Calculated properties

Formula & Symmetry & Functional & Result \\
\hline
orthorhombic CuSrO$_2$ & - & r2SCAN & heat of formation -1.94 eV per atom \\
V$_2$ZrSe$_4$ & C2/m & r2SCAN & bulk modulus B 68 GPa \\
Be$_2$ZnBaO$_4$ & P-62c & PBEsol & computed E$_g$ 2.81 eV \\
Lu$_3$Ge$_4$(112) surface & Cmcm & r2SCAN & surface formation energy 1.09 J m⁻² \\